DFT results

We ran r²SCAN on a self-trapped hole (STH) in GaBeCuSe3 (space group No. 8) (remark: no self-trapped carrier was found) and found that its trapping energy E_trap is 0.00 eV.